Simulation summary

PrCu₂Ga₃ (P6/mmm)
functional: DFT (r2SCAN)
ΔEf: -0.45 eV/atom

Ge₂SiAs (R3̄m)
functional: r²SCAN+D4
volume: 22.6 Å³/atom

MgInAlS4 (Imma)
functional: r²SCAN+rVV10
ρ: 3.45 g/cm³
decomposition energy ΔEd (compound minus competing phases): 24 meV per atom
cohesive energy of the solid: 4.14 eV/atom

half-Heusler MgCuSb (F-43m)
functional: DFT (PBEsol)
B0: 75 GPa